Within r2SCAN, La3AgZn3 [Imm2] is found to have an unscreened Drude plasma energy of 3.07 eV, a lowest principal unscreened plasma frequency of 2.44 eV, a lowest bulk plasmon energy of 11.69 eV, a −ε1/ε2 at 633 nm of 0.70, a solar absorptance of an opaque sample of 33 % and a visible light transmission (VLT) through a 10 nm film of 30 %.
Within r2SCAN+rVV10, Rb2K3US6 [C2/m] is found to have an absolute local spin moment on U including SOC of 0.17 μB, an absolute local spin moment on S including SOC of 0.14 μB and a net spin moment μS from a spin-orbit calculation of 1.00 μB per formula unit.
Within r2SCAN, Sr2InRuO6 [P2_1/c] is found to have an In 5s orbital occupancy per atom of 0.5, an occupied In 5s band centre relative to the VBM of -6.21 eV, an In 5p orbital occupancy per atom of 0.7, an occupied In 5p band centre relative to the VBM of -4.09 eV, a Ru 4d orbital occupancy per atom of 5.5 and an occupied Ru 4d band centre relative to the VBM of -4.16 eV.
Within r2SCAN+rVV10, C12H44Cl12In2N6O4 [P-1] is found to have a Bader partial charge averaged over N sites of -1.11 e, a Bader partial charge averaged over H sites of 0.30 e, a Bader partial charge averaged over In sites of 1.75 e, a Bader partial charge averaged over C sites of 0.27 e, a Bader partial charge averaged over O sites of -1.23 e and a Bader partial charge averaged over Cl sites of -0.69 e.
Fe5Ni7 [C2/m] was studied in r2SCAN, where its compression modulus equals 195 GPa.
SrFeOSe [Cmc2_1] was studied in r2SCAN, where its mean Bader basin volume V_Bader of Sr equals 18.6 Å3, its mean Bader basin volume V_Bader of Fe equals 13.7 Å3, its mean Bader basin volume V_Bader of O equals 15.4 Å3 and its mean Bader basin volume V_Bader of Se equals 35.8 Å3.
Ba3Fe2Ga2Al2O12 [P2_1] was studied in r2SCAN+U, where its formation enthalpy equals -2.68 eV atom⁻¹.
manganese hexafluorozirconate [R-3] was studied in r2SCAN+U, where its in-plane (ab) hole effective mass equals 16 m0.
The Mössbauer hyperfine parameters of 119Sn in LaAu2Sn [Fm-3m] was studied in r2SCAN, where its Sn isomer shift relative to CaSnO3 or SnO2 equals 2.24 mm/s and its quadrupolar splitting for Sn equals 0.00 mm/s.
Within r2SCAN, CaIrSn [Pnma] is found to have a real part of the dielectric constant at a wavelength of 633 nm of -6.3 and an imaginary permittivity ε″ at 633 nm of 19.
Hf2Ta3Ga4 [P2_1/c] was studied in r2SCAN, where its Ga 4p orbital occupancy per atom equals 2.4 and its Ga 4p-band center vs. EF (occupied states) equals -2.83 eV.
La2MnFeSi4 [Amm2] was studied in r2SCAN, where its mean Bader basin volume V_Bader of La equals 21.4 Å3, its mean Bader basin volume V_Bader of Mn equals 13.6 Å3, its mean Bader basin volume V_Bader of Fe equals 14.7 Å3 and its mean Bader basin volume V_Bader of Si equals 20.4 Å3.
Ba2PdZn4Si3 [P-4m2] was studied in r2SCAN, where its electric field gradient Vzz at Ba equals -3.20 ×10²¹ V/m², its (Vxx − Vyy)/Vzz at the Ba site equals 0.56, its magnitude of CQ(Ba) equals 18.3 MHz, its highest-frequency Ba NQR line equals 9.59 MHz, its electric field gradient Vzz at Pd equals 11.4 ×10²¹ V/m² and its (Vxx − Vyy)/Vzz at the Pd site equals 0.00.
Ta2Pd3Se8 [Pbam] was studied in r2SCAN, where its formation enthalpy equals -0.71 eV atom⁻¹.
Within r2SCAN, Ba2Pt2Ga [C2/c] is found to have a mean Bader basin volume V_Bader of Ba of 26.1 Å3, a mean Bader basin volume V_Bader of Pt of 27.6 Å3 and a mean Bader basin volume V_Bader of Ga of 21.5 Å3.
Within r2SCAN, Sr3GaAlSi2 [Imm2] is found to have a modulus of elasticity in shear of 35.2 GPa, a Young's modulus (Y) of 84.3 GPa, a Poisson's ratio (μ) of 0.20, a calculated density of 3.60 g/cm3, a hydrostatic bulk modulus of 46.3 GPa and an AU of 0.17.